Computed values

tetragonal FeIr2Al3 (space group P4/mmm); LDA; electronic density of states near the Fermi level (within about 0.2 eV): 0.536 states/eV per atom; max. atomic spin moment m_s: 0.000 Bohr magnetons